{"formula": "(100) silicon with a 2×1 dimer reconstruction and every dimer atom singly F-terminated", "case": "etch step (*Si)SiF3 + H2O(g) → *SiH + SiF3(OH)(g) (H2O breaking the last Si-Si back bond; once the site has reacted with 2 F2), periodic slab with a lateral area of 1.18 nm²", "xc": "r2SCAN+rVV10", "remark": "this method missed its lab check on barriers; a higher saddle may lie on the way; the saddle covers only a later part of the step", "E_act (adsorbed reactants → TS) [eV]": 0.74, "transition-state energy minus the sum of the isolated reactant energies [eV]": 0.32, "overall activation barrier including desorption (largest uphill energy difference from any state to a later one) [eV]": 0.74}
{"formula": "SiOCH, modeled as methylated amorphous SiO2 with 2.8 Si-CH3 and 1.4 OH per nm²", "case": "reaction O-H* + Ir(acac)3 → O-Ir(acac)2* + Hacac (Ir(acac)3 = tris(acetylacetonato)iridium) at a full inhibitor layer of (dimethylamino)trimethylsilane (bound by SiMe3(NMe2) + H* → SiC3H9* + C2H7N; 0.7 per nm²), lateral cell area: 1.45 nm²", "xc": "rev-vdW-DF2//r2SCAN+rVV10", "remark": "not checked against measurements; crowded by its periodic images; one patch of a glass that a learned potential made; the slab may have a lower form", "surface reaction barrier starting from the adsorbed state [eV]": 2.47}